First-principles data

Calculations on the step along [011] on the (100) surface of Cu (Fm-3m) (unreconstructed, one layer high, from the vicinal (3 -1 1) surface with terraces 3.8 Å wide) with GGA-PBEsol (remark: rough, as it depends on the slab's thickness; such dipoles came out smaller than the few measured ones) yield a step-edge dipole p<sub>step</sub> per unit cell along the step (positive if the work function drops) of 0.033 D.